Mg₃GaSn₄ (Pmmm), biaxially strained by -1% in the (001) plane
functional: r2SCAN
longest distance from Ga to its first shell of neighbours: 3.246 Å

Sc₂Ga₄AlInO₁₂ (C2), under uniaxial strain of +2% in the [100] direction
functional: r2SCAN
longest distance from Ga to its first shell of neighbours: 1.898 Å
mean transverse strain: -0.610 %

Sr₄GaSi₃ (Pmm2), under uniaxial strain of +0.5% in the [001] direction
functional: r2SCAN
longest distance from Ga to its first shell of neighbours: 2.550 Å
mean transverse strain: -0.090 %

α′-gallium(III) sulfide (Cc), biaxially strained by +3.6% in the (001) plane
functional: HSE06
longest distance from Ga to its first shell of neighbours: 2.362 Å
strain normal to the (001) plane: -0.996 %